| Formula | System | Theory | Shortest distance from the molecule's C to the surface's Ru [Å] | Shortest distance from the molecule's O to the surface's Ru [Å] | Percentage elongation of the most stretched C-O bond of the adsorbate [%] | Bader charge of the adsorbate [e] |
|---|---|---|---|---|---|---|
| clean (0001) facet of Ru | tricarbonyl(2,3-dimethylbutadiene)ruthenium adsorbed, 1.01 nm² supercell | r2SCAN+rVV10 | 2.13 | 2.13 | 9 | -1.48 |